- bare Mo(110) versus amorphous SiO2 with 4.1 OH per nm², initial uptake of MoOCl4 after the inhibitor pyridine (100 Pa; a layer with a one-molecule gap in each cell wherever it stays), precursor at 10 Pa: transition-state theory on r²SCAN+rVV10 (no better than guessing on published processes) (remark: this method missed its lab check on sticking probabilities; first steps on ideal surfaces, not a film's selectivity; one patch of a glass that a learned potential made; the slab has a lower form; this approach missed its lab check on selectivity; uptake on Mo(110) is rough) log10[uptake rate on Mo(110) / uptake rate on SiO2] at 250 °C 1.2, log10[uptake rate on Mo(110) / uptake rate on SiO2] at 400 °C 1.8, log10[uptake rate on Mo(110) / uptake rate on SiO2] at 550 °C 2.3